Simulation summary

Compound; Space group; System; Method; Remark; Result
vitreous SiO₂; -; one HF molecule, passing through a ring of 8 Si and 8 O at one periodic cell's bottleneck, centred 2.17 Å from the nearest atom of the undisturbed structure, closest contact 1.58 Å between H of the gas and O of the glass; transition-state theory on r2SCAN+rVV10; "not checked against measurements; a learned potential made the glass; may hold only below about 10^4 Pa; uncertain by an order of magnitude or more; a real film may be far more permeable"; log10 of the permeability in mol/(m s Pa) (that cell's, dilute gas, 25 °C) -15.1
amorphous InGaO_x (In/Ga = 1/1); -; O atom (bonded to 3 Ga at 1.84 to 2.00 Å), defect-free, melt-quenched sample 4; r²SCAN; "such values missed their lab check; a learned potential made the glass"; "quadrupole coupling C_Q of ¹⁷O 4.06 MHz; field-gradient asymmetry η 0.70"
bixbyite In2O3; Ia-3; C on In's site, C2-symmetric In site, charge +1, C relaxed off the site, like an interstitial beside a vacancy; HSE; rough, as an atom is too loosely held to be harmonic; "stretching force constant between C and O (the nearest O among the neighbors of C and of its starting site) 39.1 eV/Å²; stretching force constant between C and O (the 2nd nearest O among the neighbors of C and of its starting site) 30.4 eV/Å²; stretching force constant between C and O (the 3rd nearest O among the neighbors of C and of its starting site) 27.9 eV/Å²; stretching force constant between C and O (the 4th to 5th nearest O among the neighbors of C and of its starting site) -0.7 eV/Å²; stretching force constant between C and O (the 6th nearest O among the neighbors of C and of its starting site) -0.4 eV/Å²"
bare Co(0001); -; "surface Co atom (bonded to 9 Co, and to O of the adsorbate; level with the adsorbate-free surface's top heavy atom; one of 2 alike) beside reacted MoOCl4 (split into Cl2MoO (on Co) and 2 × Cl (on Co)), coverage 1.19 per nm²"; PBEsol ΔSCF on r2SCAN+rVV10 geometries; "its lab check passed, but had no case like this; other products may be lower; about the mean of a spin-split line"; core-level Co 2p3/2 binding-energy shift (relative to the substrate's own line) -0.16 eV
Si₃H₈* → SiH₃SiH₂SiH₂* + H* on the Si-terminated tetragonal MoSi₂(112) surface; -; -; optB88-vdW//rev-vdW-DF2; the same calculation in rev-vdW-DF2 missed its lab check; "activation barrier from the adsorbed reactant 0.39 eV; energy of the transition state relative to the gas-phase reactant -0.25 eV"
gaseous ZrF2Cl; -; name: chlorodifluorozirconium; ωB97M-V without VV10//ωB97X-D3(BJ); -; dipole moment 0.35 D
InGaZnO₄ in a low-density amorphous state at 4.75 g/cm³; -; "O atom (bonded to 2 In, 1 Ga and 1 Zn; 2.77 Å from the defect) at an O vacancy holding one H (charge +1; as H on metal; the missing O was bonded to 2 In and 1 Zn; nearest metals In at 1.7 Å, In at 2.4 Å, Ga at 3.1 Å, Zn at 3.3 Å and In at 3.6 Å)"; HSE06 on r2SCAN geometries; "such values missed their lab check; a learned potential made the glass"; quadrupole coupling C_Q of ¹⁷O 3.36 MHz
AbC AcB-stacked antiparallel bilayer HfSe₂; -; compressed along the stacking direction at 4 GPa, stacking written bottom first, anions in caps; rev-vdW-DF2; not checked against measurements; "electrostatic potential step (vacuum above minus below) 103.9 mV; interlayer shear mode of rigid layers 19.6 cm-1; interlayer breathing mode of rigid layers 45.5 cm-1; mean electrostatic potential at the upper layer's atoms minus the lower's 83.1 mV"
otherwise H-terminated 4H-SiC(0001) with bilayer steps; -; "reaction SiH2Cl* + H* → SiH2* + HCl(g) (elimination from an adsorbed fragment; the group's Cl leaves with the other site's H, and its Si atom bonds to that site) at an atom of a step's edge and a top atom bonded to it (C-SiH2Cl and Si-H), 2.62 nm² surface cell"; HSE06-D3(BJ)//r2SCAN+rVV10; not checked against measurements; "activation barrier (from the start of the path) 2.88 eV; reverse barrier (from the adsorbed products) 0.38 eV"
0.25 ML O(hcp)/Ru(0001)-(2×2); -; "W atom (in Cl3OW; bonded to O and 3 Cl, and to O and Ru of the surface) of reacted WOCl4 (split into Cl3OW (on O and Ru) and Cl (on Ru)), 0.99 nm⁻² coverage"; PBEsol ΔSCF on r2SCAN+rVV10 geometries; "not checked against measurements; other products may be lower; less sure for a transition metal in a compound"; core-level W 4f7/2 binding-energy shift (relative to W bonded to O and 4 Cl in gaseous WOCl4, after adding the adsorbate-free surface's work function) -4.43 eV
alpha-aluminum(III) oxide; -; hydrogen-silicon pair (Hᵢ–Si_Al), charge +1, spin 1/2, about C1 symmetry, nucleus: O with 1 Si at 1.84 Å, 3 Al at 1.91 to 2.01 Å and 1 H at 2.06 Å, 2.06 Å from the atom with the most spin; r2SCAN on HSE06 geometries; this charge is never the stable one; net spin on the atom (in its Voronoi cell) 0.043 electrons
the aqueous cleavage of the Si-Sn bond of SiF3-SnH3 (a cluster model of SiGeSn) by HF; -; 3 further explicit waters, etchant at 1 mol/L, associative path; r2SCAN-D4/SMD//B3LYP-D4; this method missed its lab check; Gibbs energy of the product complex relative to the separated reactants (25 °C) -85.7 kJ/mol